{"formula": "amorphous In-Ga-Zn oxide (In:Ga:Zn = 4:1:1)", "case": "In atom (bonded to 6 O; 3.82 Å from the defect) at an O vacancy holding two H (charge 0; as two H on metals; the missing O was bonded to 2 In, 1 Ga and 1 Zn; nearest metals Ga at 2.0 Å, In at 2.4 Å, Zn at 2.4 Å, In at 2.5 Å and In at 3.2 Å)", "xc": "DFT-r2SCAN", "remark": "such values missed their lab check, which had only other elements; a learned potential made the glass", "QCC C_Q for In-115 [MHz]": 145, "η (EFG)": 0.44}
{"formula": "InGaZnO₄ in the amorphous state", "case": "In atom (bonded to 5 O; to 6 O without the defect; 2.54 Å from the defect) at an O vacancy (charge +2; the missing O was bonded to 3 In and 1 Ga; nearest metals In at 2.1 Å, Ga at 2.3 Å, In at 2.5 Å, In at 3.0 Å and Ga at 3.3 Å)", "xc": "LAK on r2SCAN geometries", "remark": "such values missed their lab check, which had only other elements; a learned potential made the glass; includes a lasting rearrangement of the glass", "QCC C_Q for In-115 [MHz]": -199}
{"formula": "amorphous In-Ga oxide (In:Ga = 3:1)", "case": "In atom (bonded to 6 O; 3.60 Å from the defect) at interstitial H (charge -1; as a hydroxyl; nearest metals In at 2.5 Å, In at 2.7 Å, In at 2.7 Å, In at 2.7 Å and In at 2.8 Å)", "xc": "LAK on r2SCAN geometries", "remark": "such values missed their lab check, which had only other elements; a learned potential made the glass; it may ionize in a larger cell; metals trap two of the electrons, and in HSE06 such forms are almost never as stable as charge +1", "QCC C_Q for In-115 [MHz]": -179}
{"formula": "amorphous 2:1:3 indium-gallium-zinc oxide", "case": "In atom (bonded to 6 O; 3.40 Å from the defect) at interstitial H (charge -1; as H on metal; nearest metals In at 1.7 Å, Ga at 2.6 Å, Zn at 2.7 Å, Ga at 2.8 Å and Zn at 3.1 Å)", "xc": "LAK on r2SCAN geometries", "remark": "such values missed their lab check, which had only other elements; a learned potential made the glass; usually not the lowest form at this charge; includes a lasting rearrangement of the glass", "QCC C_Q for In-115 [MHz]": 189}
{"formula": "amorphous 2:1:2 indium-gallium-zinc oxide", "case": "In atom (bonded to 5 O; 3.00 Å from the defect) at interstitial H (charge -1; as H on metal; nearest metals Zn at 1.8 Å, In at 1.8 Å, Zn at 3.0 Å, Ga at 3.0 Å and In at 3.0 Å)", "xc": "HSE06 on r2SCAN geometries", "remark": "such values missed their lab check, which had only other elements; a learned potential made the glass; usually not the lowest form at this charge; includes a lasting rearrangement of the glass", "QCC C_Q for In-115 [MHz]": 145}
{"formula": "amorphous 3:1:2 indium-gallium-zinc oxide", "case": "In atom (bonded to 6 O; 2.53 Å from the defect) at an O vacancy holding two H (charge +2; as one H on metal and a hydroxyl; the missing O was bonded to 2 In and 1 Ga; nearest metals Ga at 1.8 Å, In at 2.2 Å, In at 2.4 Å, Ga at 3.4 Å and Zn at 3.5 Å)", "xc": "HSE06 on r2SCAN geometries", "remark": "such values missed their lab check, which had only other elements; a learned potential made the glass", "QCC C_Q for In-115 [MHz]": 203}
{"formula": "amorphous In-Zn oxide (In:Zn = 1:1)", "case": "In atom (bonded to 5 O; 3.42 Å from the defect) at interstitial H (charge +1; as a hydroxyl; nearest metals In at 2.6 Å, In at 2.6 Å, In at 2.7 Å, In at 2.8 Å and In at 2.8 Å)", "xc": "LAK on r2SCAN geometries", "remark": "such values missed their lab check, which had only other elements; a learned potential made the glass; includes a lasting rearrangement of the glass", "QCC C_Q for In-115 [MHz]": -206}
{"formula": "amorphous 2:1:1 indium-gallium-zinc oxide", "case": "In atom (bonded to 6 O at 2.10 to 2.42 Å), non-defective cell, melt-quench realization 6", "xc": "DFT-r2SCAN", "remark": "such values missed their lab check, which had only other elements; a learned potential made the glass; the sign means little, as η is near 1", "QCC C_Q for In-115 [MHz]": -244, "η (EFG)": 0.96}
{"formula": "amorphous In-Ga-Zn oxide (In:Ga:Zn = 4:2:3)", "case": "In atom (bonded to 5 O; 2.97 Å from the defect) at an O vacancy (charge +2; the missing O was bonded to 1 In, 1 Ga and 1 Zn; nearest metals Zn at 2.1 Å, Ga at 2.4 Å, In at 2.5 Å, In at 3.0 Å and Zn at 3.0 Å)", "xc": "HSE06 on r2SCAN geometries", "remark": "such values missed their lab check, which had only other elements; a learned potential made the glass; the sign means little, as η is near 1", "QCC C_Q for In-115 [MHz]": 291}
{"formula": "amorphous In-Zn oxide (In:Zn = 1:3)", "case": "In atom (bonded to 6 O; 3.58 Å from the defect) at an O vacancy holding one H (charge +1; as H on metal; the missing O was bonded to 1 In and 3 Zn; nearest metals In at 1.9 Å, Zn at 2.0 Å, Zn at 2.0 Å, Zn at 2.3 Å and Zn at 3.4 Å)", "xc": "DFT-r2SCAN", "remark": "such values missed their lab check, which had only other elements; a learned potential made the glass; includes a lasting rearrangement of the glass", "QCC C_Q for In-115 [MHz]": 200, "η (EFG)": 0.89}
{"formula": "amorphous 2:2:1 indium-gallium-zinc oxide", "case": "In atom (bonded to 5 O at 2.04 to 2.24 Å), non-defective cell, melt-quench realization 3", "xc": "HSE06 on r2SCAN geometries", "remark": "such values missed their lab check, which had only other elements; a learned potential made the glass", "QCC C_Q for In-115 [MHz]": 203}
{"formula": "In₂O₃ in the amorphous state", "case": "In atom (bonded to 5 O; 3.99 Å from the defect) (the higher in coupling of 2 such) at an O vacancy (charge 0; the missing O was bonded to 4 In; nearest metals In at 2.0 Å, In at 2.0 Å, In at 2.4 Å, In at 2.7 Å and In at 4.0 Å)", "xc": "HSE06 on r2SCAN geometries", "remark": "such values missed their lab check, which had only other elements; a learned potential made the glass; it may ionize in a larger cell; the sign means little, as η is near 1", "QCC C_Q for In-115 [MHz]": -170}